{"compound": "glassy InGaZnO4", "system": "O atom (of a hydroxyl; neighbours Zn at 1.97 Å (which has 4 O), Zn at 2.10 Å (5 O), In at 2.18 Å (6 O); H at 0.993 Å; 0.99 Å from the defect) at interstitial H (charge -1; as a hydroxyl; nearest metals Zn at 2.4 Å, Zn at 2.5 Å, Zn at 2.6 Å, In at 2.6 Å and Ga at 2.8 Å)", "method": "r2SCAN ΔSCF", "remark": "a learned potential made the glass; it may ionize in a larger cell; metals trap two of the electrons, and in HSE06 such forms are almost never as stable as charge +1; without the cell's charged background, about 0.2 eV higher per unit of positive charge", "oxygen 1s core-level binding energy minus its mean value in the film without defects [eV]": 1.44}
{"compound": "amorphous In-Ga-Zn-O (In:Ga:Zn = 2:1:2)", "system": "O atom (neighbours Zn at 1.94 Å (which has 4 O), Zn at 2.05 Å (4 O), In at 2.15 Å (6 O), In at 2.21 Å (5 O)), defect-free, quenched sample 4", "method": "r2SCAN ΔSCF", "remark": "not checked against measurements; a learned potential made the glass", "oxygen 1s core-level binding energy minus its mean value in the film without defects [eV]": 0.02}
{"compound": "SiO2/Si(001) interface", "system": "O atom (bonded to 2 Si at 1.63 to 1.65 Å with an angle of 136°; 2.8 Å from the defect's centre; 1.9 Å into the amorphous SiO2 from the interface) at a Si dangling bond (backed by three O) with added SH (charge 0; 3.3 Å into the amorphous SiO2 from the interface) in a stack", "method": "HSE06 ΔSCF", "remark": "atoms' shifts narrowly missed their lab check; one small model of the interface", "O 1s chemical shift from the average binding energy in the bulk-like region of the amorphous SiO2 in the absence of the defect [eV]": -0.46}
{"compound": "amorphous In-Zn oxide (In:Zn = 1:1)", "system": "O atom (neighbours Zn at 2.06 Å (which has 4 O), In at 2.11 Å (5 O), In at 2.13 Å (5 O), In at 2.15 Å (6 O); 2.65 Å from the defect) at an O vacancy holding one H (charge +1; as H on metal; the missing O was bonded to 3 In and 1 Zn; nearest metals Zn at 2.0 Å, In at 2.2 Å, In at 2.2 Å, In at 2.7 Å and Zn at 3.3 Å)", "method": "LAK ΔSCF on r2SCAN geometries", "remark": "not checked against measurements; a learned potential made the glass; without the cell's charged background, about 0.2 eV higher per unit of positive charge", "oxygen 1s core-level binding energy minus its mean value in the film without defects [eV]": 0.31}
{"compound": "amorphous SiO2 on amorphous InGaZnO4 (model 2)", "system": "O atom (bonded to 2 Si at 1.67 to 1.72 Å and 1 In at 2.28 Å; 4.9 Å from the defect's centre; 1.8 Å into the amorphous SiO2 from the interface) at an O vacancy (charge +2; 0.4 Å into the amorphous SiO2 from the interface) in a stack", "method": "HSE06 ΔSCF", "remark": "atoms' shifts narrowly missed their lab check; one small model of the interface; includes a wider rearrangement of the stack; includes this model's interface dipole", "O 1s chemical shift from the average binding energy in the bulk-like region of the amorphous InGaZnO4 in the absence of the defect [eV]": 3.15}
{"compound": "monoclinic HfO2", "space_group": "No. 14", "system": "Ir at the Hf position, charge -1, atom: O with 1 Ir at 2.02 Å and 2 Hf at 2.03 to 2.07 Å, 2.0 Å from the defect", "method": "HSE06 ΔSCF on r2SCAN geometries", "remark": "such values missed their lab check", "O 1s binding energy shift with respect to the corresponding site in the pristine bulk [eV]": 0.10, "O 1s BE shift referenced to the mean over O sites in the pristine host [eV]": -0.16}
{"compound": "α-cristobalite SiO2(101) with 4.9 single silanols per nm²", "system": "O atom (in AlCl3HHfO2; bonded to H and Al; accepting an H bond from O) of the adsorbed product of the step Al-O-H* + HfCl4 → Al-O-HfCl3* + HCl (earlier: AlMe3 monomer binds at O-H and loses Me as CH4, then H2O replaces the grafted group's Me with OH, releasing CH4 (twice)), coverage 0.61 per nm²", "method": "HSE06 ΔSCF on r2SCAN+rVV10 geometries", "remark": "not checked against measurements; the product may have lower forms", "O 1s CLS relative to O coordinated to 2 H in an isolated H2O molecule [eV]": -2.13}
{"compound": "bare W(110) surface", "system": "O atom (in OH; bonded to H, and to 3 W of the surface; one of 2 alike) of reacted H2O2 (split into 2 × OH (on W)), coverage 0.88 per nm²", "method": "RPBE ΔSCF on r2SCAN+rVV10 geometries", "remark": "not checked against measurements; other products may be lower", "O 1s CLS (ref. O bonded to H and O in gaseous H2O2, work function of the adsorbate-free surface added) [eV]": -3.46}
{"compound": "Si(001) channel with Al-doped HfO2/SiO2 as gate dielectric", "system": "O atom (bonded to 2 Si at 1.60 to 1.67 Å with an angle of 137°; 1.6 Å from the defect's centre; 0.2 Å into the Si from the Si/SiO2 interface at the channel's upper face) at a Si dangling bond (backed by two Si and one O) (charge +1; 1.0 Å into the Si from the Si/SiO2 interface at the channel's upper face) in a stack", "method": "HSE06 ΔSCF", "remark": "atoms' shifts narrowly missed their lab check; one small model of the interface", "O 1s binding energy shift with respect to the same atom without the defect [eV]": 0.85}
{"compound": "amorphous In-Ga-Zn oxide (In:Ga:Zn = 3:1:1)", "system": "O atom (of those within 4 Å) whose 1s level changes most at an O vacancy holding one H (charge -1; with two electrons trapped on metals)", "method": "HSE06 ΔSCF on r2SCAN geometries", "remark": "not checked against measurements; a learned potential made the glass; without the cell's charged background, about 0.2 eV higher per unit of positive charge; most sites may ionize in a larger cell; some sites include a lasting rearrangement of the glass; most sites are probably less stable than at charge +1", "site-averaged O 1s CLS (9 sites, site BE minus mean O BE in the defect-free film) [eV]": -0.50, "lowest of 9 site-resolved oxygen 1s binding-energy shifts, with the oxygen mean in the defect-free film taken as zero [eV]": -1.44, "Eb(O 1s, highest of 9 sites) − Eb(O 1s, defect-free film mean) [eV]": 0.32}
{"compound": "amorphous In-Ga-Zn-O (In:Ga:Zn = 3:1:2)", "system": "O atom (of a hydroxyl; neighbours Zn at 2.01 Å (which has 4 O), Ga at 2.04 Å (5 O), Zn at 2.23 Å (5 O); H at 0.987 Å; 0.99 Å from the defect) at interstitial H (charge +1; as a hydroxyl; nearest metals In at 2.5 Å, Zn at 2.5 Å, Zn at 2.5 Å, Ga at 2.7 Å and Ga at 3.0 Å)", "method": "LAK ΔSCF on r2SCAN geometries", "remark": "a learned potential made the glass; without the cell's charged background, about 0.2 eV higher per unit of positive charge", "oxygen 1s core-level binding energy minus its mean value in the film without defects [eV]": 1.46}
{"compound": "bare (100)-oriented silicon surface with asymmetric dimers in a primitive (2×2) pattern", "system": "O atom (bonded to C, and to Si of the surface) of intact adsorbed HCOOH, coverage 0.85 per nm²", "method": "HSE06 ΔSCF on r2SCAN+rVV10 geometries", "remark": "not checked against measurements; at best metastable, as a reacted form is lower", "O 1s core-level shift (CLS) from the line of O bound to C in gas-phase HCOOH [eV]": -2.98}
{"compound": "hydroxylated alpha-phase Al2O3 (0001) with 15.3 × 10¹⁴ bridging OH groups per cm²", "system": "O atom (in C8H8O2Ru; bonded to C; one of 2 alike) of the adsorbed product of the step Ru(chd)(CO)3 → Ru(chd)(CO)2* + CO (chd = 1,3-cyclohexadiene), coverage 0.73 per nm²", "method": "r2SCAN ΔSCF on r2SCAN+rVV10 geometries", "remark": "not checked against measurements; the product may have lower forms", "core-level O 1s binding-energy shift (relative to O bonded to C in gaseous Ru(chd)(CO)3) [eV]": -1.85, "initial-state part of the O 1s shift (relative to O bonded to C in gaseous Ru(chd)(CO)3) [eV]": -1.03, "final-state (screening) part of the O 1s shift (relative to O bonded to C in gaseous Ru(chd)(CO)3) [eV]": -0.82}
{"compound": "bare Cu(111) surface", "system": "O atom (bonded to H and C, and to Cu of the surface) of intact adsorbed EtOH, coverage 1.14 per nm²", "method": "r2SCAN ΔSCF on r2SCAN+rVV10 geometries", "remark": "not checked against measurements", "core-level O 1s binding-energy shift (relative to O bonded to H and C in gaseous EtOH, after adding the adsorbate-free surface's work function) [eV]": -0.83, "initial-state part of the O 1s shift (relative to O bonded to H and C in gaseous EtOH, after adding the adsorbate-free surface's work function) [eV]": 2.16, "final-state (screening) part of the O 1s shift (relative to O bonded to H and C in gaseous EtOH, after adding the adsorbate-free surface's work function) [eV]": -2.99}